LiCd$_2$GaSe$_4$ in I$\bar{4}$, Na replacing Li, 1 in 4 / r2SCAN+rVV10 (remark: doubtful: it includes the strain energy of another functional's geometry) / substitution energy E$_{sub}$ 0.57 eV
CaMgNiGe2 in I-4m2, Zr substituting for Ca, 1 in 5 / r2SCAN+SOC / substitution energy E$_{sub}$ 0.25 eV
Cu2NiZnTe4 in I-42m, Cr substituting for Cu, 1 in 8 / PET-OMat-S (machine-learned potential) / substitution energy E$_{sub}$ 0.37 eV
LiNbO3-type MgTiO$_3$ in R3c, Sn replacing Mg, 1 in 8 / r2SCAN+rVV10 / substitution energy E$_{sub}$ 5.42 eV
Sc$_5$Ge$_3$ in Fmmm, Zr replacing Sc (14-fold site), 1 in 20 / DFT-PBEsol / substitution energy E$_{sub}$ 0.24 eV
MgPd$_5$ in R32, Ni replacing Pd (next to 2 Mg and 10 Pd), 1 in 20 / MACE-MPA-0 (machine-learned potential) / substitution energy E$_{sub}$ 0.46 eV
Cu2ZnGeTe4 in I-4, Cl substituting for Te, 1 in 16 / r2SCAN+SOC (remark: doubtful: it includes the strain energy of another functional's geometry) / substitution energy E$_{sub}$ -0.36 eV
4H-NbSe2 in P-6m2, Te substituting for Se (site 3 of 4), 1 in 24 / r2SCAN-L (remark: doubtful: it includes the strain energy of another functional's geometry) / substitution energy E$_{sub}$ 0.72 eV